Calculated properties

- Li9SbAs2 in Immm, #71: PBEsol+D3(BJ) volume 14.2 Å³/atom
- Si4TeS7 in P1, #1: HSE06+D3(BJ) volume 24.6 Å³/atom
- Cd5Se4Te in I-4, #82: r²SCAN+D3(BJ) volume 29.5 Å³/atom
- In2BiSe2S2 in Imma, #74: SevenNet-0 (machine-learned potential) volume 28.4 Å³/atom
- Na4MgSi2Se6 in C2, #5: SevenNet-l3i5 (machine-learned potential) volume 24.4 Å³/atom
- Sr4LiHgPd8Sb6 in I-42m, #121: DFT-PBEsol volume 22.2 Å³/atom
- Y4BiTe3 in Cmmm, #65: DFT-PBEsol volume 28.5 Å³/atom
- La2SnGe2 in P4/mbm, #127: DFT-r2SCAN volume 26.5 Å³/atom